Computed values

| Compound | Space group | Case | Theory | Remark | E − E(P-3m1 order, 29% unlike pairs) [meV/atom] |
|---|---|---|---|---|---|
| Ge2As2Te5 | P-3m1 | P-3m1 chemical order, 43% hetero-pairs | PET-OMat-S (machine-learned potential) | doubtful: it includes the strain energy of another functional's geometry | 0.039 |